Simulation summary

Formula; Space group; Method; Result
LiTlY2S4; Cmcm; r²SCAN shifted to the HSE06 gap; "static refractive index n(0) 2.42; electronic contribution to the dielectric constant 5.84; 589 nm refractive index 2.57; long-wavelength refractive-index anisotropy 0.044; optical anisotropy Δn (589 nm) 0.053; photon energy hν at the 1 per micron onset of direct absorption 2.71 eV"
K4N2Br3; C2/c; r²SCAN+rVV10 shifted to the HSE06 gap; "static refractive index n(0) 1.59; electronic contribution to the dielectric constant 2.52; 589 nm refractive index 1.58; long-wavelength refractive-index anisotropy 0.028; optical anisotropy Δn (589 nm) 0.063; photon energy hν at the 1 per micron onset of direct absorption 2.03 eV"
Ag2Sn3Se4; C2/m; r²SCAN+rVV10 shifted to the HSE06 gap; "static refractive index n(0) 4.45; electronic contribution to the dielectric constant 19.8; 589 nm refractive index 4.57; long-wavelength refractive-index anisotropy 0.653; optical anisotropy Δn (589 nm) 0.410; photon energy hν at the 1 per micron onset of direct absorption 0.57 eV"
La2ScAlO6; P21/c; r²SCAN shifted to the HSE06 gap; "static refractive index n(0) 2.05; electronic contribution to the dielectric constant 4.20; 589 nm refractive index 2.09; long-wavelength refractive-index anisotropy 0.032; optical anisotropy Δn (589 nm) 0.034; reciprocal dispersive power 42"